Calculated properties

* Nb1 O6 V1 Zn1 (Cm): r²SCAN+rVV10 ΔH_f -2.49 eV/atom
* K1 S4 Sn2 (C2/m): DFT (r2SCAN) ΔH_f -0.71 eV/atom
* Hg2HfCl6 (C2/m): r²SCAN+rVV10 ΔH_f -1.50 eV/atom
* Ca1 F6 La1 Na1 (P3): DFT (r2SCAN) ΔH_f -4.07 eV/atom
* Nd5Sb3 (P63/mcm): r²SCAN+rVV10 ΔH_f -1.16 eV/atom
* Cl6 Cs2 K1 Sb1 (Fm-3m): r²SCAN+rVV10 ΔH_f -1.87 eV/atom
* In10 Rb3 (I4/mmm): r²SCAN+rVV10 ΔH_f -0.12 eV/atom
* Ba3 O1 Si1 (R-3): hybrid DFT (HSE06) ΔH_f -1.04 eV/atom
* Y2ScMg2Ga (P4/mmm): DFT (PBEsol) ΔH_f -0.27 eV/atom
* magnesium selenate (Cmcm): r²SCAN+rVV10 ΔH_f -1.62 eV/atom [observed: MgSeO4 (phase not stated): formation enthalpy -968.51 kJ/mol, or -1.673 eV/atom (298 K)]
* Cl2 F2 In1 K1 (Cmcm): DFT (r2SCAN) ΔH_f -2.33 eV/atom
* La2NF (R-3m): DFT (r2SCAN) ΔH_f -2.25 eV/atom
* CaPb2O3 (Pmmm): DFT (r2SCAN) ΔH_f -1.61 eV/atom
* NaGeI3 (Cmc21): r²SCAN+rVV10 ΔH_f -0.73 eV/atom
* Cl2 Cu1 K1 (I-42m): DFT (r2SCAN) ΔH_f -1.40 eV/atom
* C1 La1 Pt1 (P4/mmm): DFT (r2SCAN) ΔH_f -0.63 eV/atom